Calculated properties

Compound  Theory  Remark  Result
amorphous Sb20As13Se56S11  r²SCAN+rVV10  a learned potential made the glass; this method failed its lab check; its conductivities tend to be low  thermal conductivity at 100 K from Allen-Feldman theory 0.132 W m-1 K-1; thermal conductivity at 150 K from Allen-Feldman theory 0.139 W m-1 K-1; thermal conductivity at 200 K from Allen-Feldman theory 0.142 W m-1 K-1; thermal conductivity at 250 K from Allen-Feldman theory 0.143 W m-1 K-1; thermal conductivity at 400 K from Allen-Feldman theory 0.145 W m-1 K-1; thermal conductivity at 500 K from Allen-Feldman theory 0.145 W m-1 K-1
amorphous Hf-Y-Al-O (cation ratio Hf:Y:Al = 55:36:9)  r²SCAN+rVV10  a learned potential made the glass; this method failed its lab check; its conductivities tend to be low  thermal conductivity at 600 K from Allen-Feldman theory 0.981 W m-1 K-1
amorphous Al70Hf18Si12 oxynitride with 50% N  r²SCAN+rVV10  a learned potential made the glass; this method failed its lab check; its conductivities tend to be low  thermal conductivity at 600 K from Allen-Feldman theory 1.40 W m-1 K-1
amorphous La-Zr-Hf-O (cation ratio La:Zr:Hf = 50:40:10)  r²SCAN+rVV10  a learned potential made the glass; this method failed its lab check; its conductivities tend to be low  thermal conductivity at 600 K from Allen-Feldman theory 0.908 W m-1 K-1